| Crystal | Symmetry | System | Theory | Remark | Result |
|---|---|---|---|---|---|
| aqueous cleavage of the Sn-O bond of Sn(OH)3-OZn(OH)(H2O)2 (a cluster model of an oxide of In, Ga, Zn or Sn, such as IGZO or ITO) by water | - | microsolvated by 3 additional waters, hydrolysis in pure water | r2SCAN-D4/SMD//B3LYP-D4 | this method missed its lab check; the metal has fewer neighbors than in many solids, so may react far more easily than its film; the metal may hold too few waters; ωB97M-V's barriers on metals are below measured ones; forms with a further bridge, which can be much lower, were left out | Δ‡G at 25 °C (greatest increase from the reactants or any preceding local minimum) 53.6 kJ/mol; log₁₀(k_TST/s⁻¹) per bond (pure H₂O, 25 °C) 3.4 |
| dissociation of adsorbed CH2CH into C2H2* and H* on Al-terminated Al3Ta(110) | - | - | r2SCAN+rVV10//rev-vdW-DF2 | the same calculation in rev-vdW-DF2 missed its lab check | intrinsic activation energy of the surface step, from the adsorbed reactant 1.02 eV |
| Ru (0001), bare | - | reaction C4H9S* → C4H9* + S* at a full inhibitor layer of butanethiol (bound by BuSH → C4H9S* + ½ H2; 5.7 per nm²), 1.57 nm² surface unit cell | transition-state theory on optB88-vdW//r2SCAN+rVV10 | r2SCAN+rVV10 missed its lab check on layers' densities and losses; the loss may only thin the layer; the product can fall back, so it assumes a further step that takes 1 s; the products may lie far above their lowest places | common logarithm of the net per-site reaction rate in s⁻¹ at 150 °C, competition from other reactions ignored -2.6; common logarithm of the net per-site reaction rate in s⁻¹ at 250 °C, competition from other reactions ignored -2.1; common logarithm of the net per-site reaction rate in s⁻¹ at 350 °C, competition from other reactions ignored -1.8; common logarithm of the net per-site reaction rate in s⁻¹ at 450 °C, competition from other reactions ignored -1.5 |
| unimolecular gas-phase decomposition of NSi2H6 to SiH3N + SiH3 | - | parent molecule: disilylaminyl radical | r2SCAN-D4//ωB97X-D3(BJ) | not checked against measurements | BDE at 0 K 3.94 eV |
| wurtzite AlN | - | vacancy on the aluminum sublattice complexed with aluminum-site germanium, at the global minimum of its migration energy profile | r2SCAN | a rival form or path lies close; not checked against measurements | defect relaxation volume in charge state -2 at EF = E_VBM 5.5 Å³; Ω_rel for q = -2 with EF at the conduction-band minimum -8.0 Å³ |
| hydrogen-terminated GaN(0001) surface | - | reaction GaCH3(g) + H* → GaH(CH3)* (insertion in a surface bond) at a surface Ga atom, H adatoms at 0.75 per surface atom, 1.05 nm² cell | ωB97M-V//r2SCAN+rVV10 | not checked against measurements; other bonds change too | ΔE_rxn from the separated reactants to the product -2.03 eV |
| Si3Ge (P-4m2) doped with arsenic to 1.9×10²⁰ cm⁻³ (1.56% of the germanium sites) | - | ordered alloy, periodic dopants in charge state q = 0, undoped lattice parameters from r2SCAN, w/o SOC | TASK on r2SCAN geometries | not checked against measurements; the sampled k-points may miss some valleys | height of the Fermi level above the conduction band bottom 0.271 eV |
| ZrN | #225 | tungsten at an interstitial site | RPBE on r2SCAN geometries | not checked against measurements | dissolution energy of W, referenced to bulk W 10.26 eV |
| the aqueous cleavage of the Si-N bond of Si(NH2)2F-NHSiH3 (a cluster model of silicon nitride) by H3PO4 | - | no further explicit waters, etchant at 1 mol/L, associative path | PBE0-D3(BJ)/SMD//B3LYP-D4 | this method missed its lab check | G(reactant complex) − G(separated reactants) at 25 °C -15.4 kJ/mol; ΔG‡(TS1) vs. separated reactants (Si–O formation, 25 °C) -3.2 kJ/mol; Gibbs energy change from the separated reactants to the first intermediate (adduct) at 25 °C -48.4 kJ/mol; relative free energy of the second transition structure (H transfer) at 25 °C, with the sum of the isolated reactants set to zero -37.1 kJ/mol; relative free energy at 25 °C of the adduct formed as the second intermediate, with the sum of the isolated reactants set to zero -54.6 kJ/mol; free energy of the third transition state (Si-N bond breaking) with respect to the isolated reactants at 25 °C -20.7 kJ/mol |
| free-standing (100) slab of antipolar orthorhombic (Pbca) ZrO2 with 6 cation layers | - | orientation given for a 10.1 × 5.3 × 5.1 Å bulk cell, top and bottom each with 1 × (O exchanged for 2 Cl) per 27 Å² | r2SCAN+rVV10 | not checked against measurements | γ_surf (mean of both faces, relative to the crystal and free HCl and H2O at 0 K) 1.10 J/m2; E_form referenced to monoclinic P21/c bulk and free molecular HCl and H2O at 0 K 327.1 meV per cation; polymorph energy of the bulk from which the slab was cut, measured from the monoclinic (P21/c) bulk 21.0 meV per cation; substitution energy per O replaced with 2 Cl, relative to the clean slab, with HCl as reactant and H2O as by-product (negative if exothermic) -1.701 eV; abs(E_vac(top face) − E_vac(bottom face)) 0.00 eV; ionization energy shift with respect to the bare film (referenced to the bulk band edge, average of both faces) 1.26 eV |
| gas-phase reaction AsH3 + HF → AsH2F + H2 | - | - | CCSD(T)//PBE0-D3(BJ) | not checked against measurements; the barrier from the reactants' complex may be much higher | one-step activation enthalpy at 298 K relative to the separated reactants 243.0 kJ/mol |
| gas-phase electron-impact dissociative ionization e + SiCl2(OH)2 → SiCl(OH)2⁺ + Cl + 2e | - | - | CCSD(T)//ωB97X-D3(BJ) | not checked against measurements | thermochemical threshold at 0 K 12.06 eV |
| clean (-111)-oriented monoclinic HfO2 surface | - | surface Hf atom (bonded to 6 O, and to N of the adsorbate; 0.9 Å below the adsorbate-free surface's top heavy atom) beside reacted SiH2(NHtBu)2 (split into C4H12NSi (on Hf and O) and C4H10N (on Hf)), θ = 0.76 nm⁻² | PBEsol ΔSCF on r2SCAN+rVV10 geometries | its lab check passed, but had no case like this; other products may be lower; less sure for a transition metal in a compound | Hf 4f7/2 CLS relative to the substrate component 0.25 eV |
| In2O3 in the amorphous state | - | O atom (bonded to 4 In; 3.31 Å from the defect) at an O vacancy holding one H (charge +1; as H on metal; the missing O was bonded to 4 In; nearest metals In at 2.0 Å, In at 2.5 Å, In at 2.6 Å, In at 3.0 Å and In at 3.7 Å) | HSE06 on r2SCAN geometries | such values missed their lab check; a learned potential made the glass | ¹⁷O quadrupole coupling C_Q (eQV_zz/h) -3.13 MHz |
| InGaZnO4 (amorphous, quench rate = 3 K/ps) | - | Ga atom (bonded to 4 O at 1.81 to 1.88 Å), pristine, quenched model 1 | LAK on r2SCAN geometries | such values missed their lab check; a learned potential made the glass | C_Q(⁷¹Ga) -12.6 MHz |
| a-InGaO (In:Ga = 1:1) | - | O atom (bonded to 2 In and 2 Ga; 3.17 Å from the defect) at interstitial H (charge +1; as a hydroxyl; nearest metals Ga at 2.4 Å, In at 2.6 Å, In at 2.6 Å, In at 2.9 Å and In at 3.2 Å) | r2SCAN | not checked against measurements; a learned potential made the glass; without the cell's charged background, about 0.2 eV higher per unit of positive charge; with the core hole its sign may differ | O 1s binding energy shift without final-state effects, relative to the O average in the defect-free film 1.02 eV; ΔEB(O 1s, initial state) with respect to the same site in the defect-free cell 0.05 eV |
| reaction Ir(cyclo[CCHCHCHCH])* → Ir* + cyclo[CCHCHCHCH]* on Si-terminated IrSi(011) (axes b < a < c) | - | - | harmonic transition-state theory on r2SCAN+rVV10//rev-vdW-DF2 | the same calculation in rev-vdW-DF2 missed its lab check on barriers; the saddle has no imaginary mode on a rigid slab | log10 of the forward rate constant in s⁻¹ at 200 °C -6.0; log10 of the forward rate constant in s⁻¹ at 300 °C -2.7; log10 of the forward rate constant in s⁻¹ at 400 °C -0.4; log10 of the reverse rate constant in s⁻¹ at 300 °C, per site at unit coverages 7.6 |
| pristine TiN(100) | - | reaction benzaldehyde → C7H6O* (in which its C bonds to the surface's N), 1.16 nm² surface unit cell | RPBE//r2SCAN+rVV10 | not checked against measurements | reaction energy from the separated reactants to the adsorbed products 0.56 eV |
| gaseous Ru(dmae)2 | - | name: bis(2-dimethylaminoethoxo)ruthenium | ωB97M-V without VV10//ωB97X-D3(BJ) | a ground state's spin is unsure | electric dipole moment 0.06 D |
| RbGa7 | R-3m | r2SCAN structure | LAK | - | average Fermi velocity 5.90 ×10⁵ m/s |
| Al(CH3)3 adsorbed on Al/Ni-terminated NiAl(110) precovered with 0.6 iPr-amd per nm² | - | 1.64 nm² cell, iPr-amd: N,N'-diisopropylacetamidinate | rev-vdW-DF2 | - | q_Bader(ads) -0.22 e; Δφ on adsorption 0.08 eV; highest unscaled harmonic adsorbate frequency ω_max 3003 cm-1 |
| Σ31 (7-32)[11-2] symmetric tilt grain boundary in fcc Rh | - | - | r2SCAN | - | radius of the largest interstitial hole, to the nearest nucleus 2.13 Å |
| ZnBaGe | #194 | r2SCAN lattice parameters and atomic positions | LAK | - | average Fermi velocity 4.95 ×10⁵ m/s |
| MoHfSi | #62 | r²SCAN geometry, b < a < c setting | PBEsol + Boltzmann transport with a constant mean free path | not checked against measurements | transverse orbital magnetoresistance Δρ/ρ at Bλ = 100 T nm (averaged over three axes) 2.6 %; transverse orbital magnetoresistance Δρ/ρ at Bλ = 1000 T nm (averaged over three axes) 69 %; longitudinal orbital magnetoresistance Δρ/ρ at Bℓ = 100 T nm, averaged over three axes 1.3 %; longitudinal orbital magnetoresistance Δρ/ρ at Bℓ = 1000 T nm, averaged over three axes 25 % |
| RP-phase Sr4Ti3O10 | - | (001) film at -2% biaxial strain, space group Cmce, the ideal Ruddlesden-Popper cell's axes a ≤ b | r2SCAN+rVV10 | this method missed its lab check; r2SCAN+rVV10 missed a lab check of how strain shifts anatase's soft mode | ω_soft (E ∥ a) 161 cm-1; soft-mode frequency along the b axis 161 cm-1; soft-mode frequency along the c axis 195 cm-1; soft-mode share of the a-axis lattice permittivity 0.24; ratio of the soft-mode dielectric strength to the ionic permittivity along b 0.24; soft-mode fraction of the ionic dielectric constant along c 0.42 |
| gaseous RhCp(CO)(OH2) | - | name: aqua(carbonyl)(cyclopentadienyl)rhodium | ωB97M-V//ωB97X-D3(BJ) | not checked against measurements; spin-contaminated; lacks the spin-orbit correction | vertical detachment energy (VDE) of the anion as a loosely bound fragment complex 2.21 eV |
| α-quartz SiO2 | - | oxygen interstitial complexed with silicon-site carbon, charge +1, spin 1/2, about C1 symmetry, nucleus: Si with 4 O at 1.59 to 1.71 Å, 2.44 Å from the atom with the most spin | HSE06 | the isotropic part lacks core polarization | ²⁹Si A-tensor principal component of least magnitude 7.43 MHz; ²⁹Si principal hyperfine coupling constant (intermediate in magnitude) 8.71 MHz; ²⁹Si A-tensor eigenvalue of greatest magnitude 9.96 MHz |
| a-In–Ga–Zn–O with cation ratio In:Ga:Zn = 4:1:1 | - | Ga atom (bonded to 5 O; 3.76 Å from the defect) at interstitial H (charge -1; as a hydroxyl; nearest metals In at 2.3 Å, Zn at 2.4 Å, In at 2.6 Å, In at 2.7 Å and In at 3.4 Å) | LAK on r2SCAN geometries | such values missed their lab check; a learned potential made the glass; it may ionize in a larger cell; metals trap two of the electrons, and in HSE06 such forms are almost never as stable as charge +1; includes a lasting rearrangement of the glass | C_Q(⁷¹Ga) 16.2 MHz |
| gaseous SiHFBr2 | - | name: dibromofluorosilane | ωB97X-D3(BJ) | - | F–Si–H angle 109 degrees |
| anatase TiO2 | #141 | oxygen-site fluorine, charge +1, atom: O with 3 Ti at 1.82 to 2.03 Å, 3.8 Å from the defect | r2SCAN ΔSCF | such values missed their lab check | O 1s core-electron binding energy shift (ΔCEBE) relative to the pristine lattice 0.39 eV; initial-state term of ΔEB(O 1s) (defective minus perfect crystal) 0.32 eV; final-state contribution to the O 1s core-level shift relative to the perfect crystal 0.07 eV |
| polar Pca2₁ HfO2 with cation-site fractions of 3.12% Gd and 3.12% Nb | - | unstressed, one Hf30GdNbO64 SQS, +P to −P along the lowest unconstrained path located, 32 f.u. switched | r2SCAN | not checked against measurements | ferroelectric switching barrier 62.2 meV per formula unit |
| Hf0.5Zr0.5O2:Ca (3.12 cat%) in the monoclinic P21/c phase with compensating V_O on 1.56% of sites | - | epitaxially strained to the (001) plane of the polar phase at 0% biaxial strain, in its own lowest-energy orientation, single Zr16Hf15CaO63 SQS | r2SCAN+rVV10 | - | β angle 98.7 degrees; volume per cation 34.58 Å³; (σxx + σyy)/2 with z along the plane normal, tensile positive -1.0 GPa |